Simulation summary

## Hf2Si2O5N2 glass, reaction Hf-O + H2O → Hf-OH + H-O of one molecule with one Hf-O bond, at one 1.89 Å bond picked as typical, with the attacked Hf bonded to 3 O and 2 N, and the leaving O to 1 Si and 1 Hf at an angle of 157° to the bond, with the molecule beside it, before it reacts
r2SCAN+rVV10 results
remark: a learned potential made the glass
net atomic charge on the attacked Hf (Bader): 2.57 e
Bader charge q(O) of the leaving atom: -1.45 e
Bader charge of the molecule-derived O: -1.26 e
QTAIM charge of the transferred H atom: 0.64 e

## HfSiO4 glass, reaction Hf-O + H2O → Hf-OH + H-O of one molecule with one Hf-O bond, reactant complex, one representative bond of original length 2.07 Å between the attacked Hf (bound to 6 O) and the leaving O (bound to 3 Hf, at 98° and 138° to the bond)
r2SCAN+rVV10 results
remark: a learned potential made the glass; other bonds change too
net atomic charge on the attacked Hf (Bader): 2.64 e
Bader charge q(O) of the leaving atom: -1.26 e
Bader charge of the molecule-derived O: -1.31 e
QTAIM charge of the transferred H atom: 0.68 e

## HfO2 glass, reaction Hf-O + CH3OH → Hf-OCH3 + H-O of one molecule with one Hf-O bond, before the molecule arrives, at one 1.92 Å bond selected for its low-energy transition state, attacked Hf coordinated to 7 O, leaving O to 2 Hf at 113° to that bond
r2SCAN+rVV10 results
remark: a learned potential made the glass
net atomic charge on the attacked Hf (Bader): 2.59 e
Bader charge q(O) of the leaving atom: -1.23 e